| Crystal | Space group | Case | Functional | Remark | Result | observed |
|---|---|---|---|---|---|---|
| AuCl$_3$ | P2$_1$/c | 2 GPa | B1WC | - | calculated minimum direct energy gap 2.419 eV | - |
| NaCl-type NpS | - | - | HSE12s | doubtful: the cells may be in different spin or electronic states, so their differences needn't come from the stated change | near-Fermi-level density of states (DOS, window half-width ≈ 0.2 eV) 0.959 states/eV per atom; spin polarization near the Fermi level 53.90 %; largest atomic spin magnetic moment 3.242 μ_B | ordered moment = 0.9 μB (for Np, 4.2 K) |
| Ag$_5$Si | Amm2 | under uniaxial strain of +3% in the [100] direction, other dimensions fixed | DFT-r2SCAN | - | near-Fermi-level density of states (DOS, window half-width ≈ 0.2 eV) 0.291 states/eV per atom; strain energy per atom 5.894 meV atom⁻¹; tension-positive uniaxial stress 3.694 GPa | - |
| SnAsSe | Pnna | - | B1WC | - | calculated minimum direct energy gap 2.169 eV | - |
| Hf$_2$SnGeO$_8$ | Pmmm | - | TPSS | doubtful: it includes the strain energy of another functional's geometry | formation energy from the elements -2.6 eV atom⁻¹ | - |
| Mg$_3$Hg$_2$S$_3$Te$_2$ | I$\bar{4}$m2 | - | PET-MAD-S 1.6 (machine-learned potential) | - | compression modulus 48 GPa | - |
| IrSnTe$_4$ | P2/m | - | rVV10 | - | atomic volume 29 A^3/atom | - |
| AgZn$_2$AlSe$_4$ | Pm | - | DFT-PBEsol | - | atomic volume 23 A^3/atom | - |
| BaGa$_2$B$_2$Se$_7$ | R32 | - | DFT-PBEsol | without LO-TO splitting | highest Γ-point phonon frequency 738 1/cm | - |
| TaIr$_3$Al$_2$ | P4/mmm | 5 GPa | DFT-r2SCAN | - | unit cell dimension a 2.900 Å; cell length c 9.946 Å; ρ$_{calc}$ 16.11 g/cm³; mean NN distance 2.600 Å; shortest Al–neighbor distance in the first coordination shell 2.559 Å; maximum first-shell bond length around aluminum 2.568 Å | - |
| PtAg3 | I4/mmm | - | PET-OMAD-S (machine-learned potential) | - | atomic volume 16 A^3/atom | - |
| KMnC3N3 | Fm-3m | - | DFT-r2SCAN | - | magnetic moment per atom 0.1 μB/atom | - |